LAK on r2SCAN geometries gives an O atom (bonded to 1 In and 2 Zn; 3.16 Å from the defect) at interstitial H (charge -1; as H on metal; nearest metals Zn at 1.7 Å, In at 2.2 Å, In at 2.2 Å, Ga at 2.9 Å and In at 3.3 Å) in amorphous InGaZnO4 of low density (4.75 g/cm³) (remark: such values missed their lab check; a learned potential made the glass; usually not the lowest form at this charge; includes a lasting rearrangement of the glass) a NQCC C_Q for ¹⁷O of 4.82 MHz.